* ZrPd3 [P63/mmc]: r2SCAN 4d-projected local density of states at the Fermi level per eV per zirconium atom 0.39, 4d-projected local density of states at the Fermi level per eV per palladium atom 0.18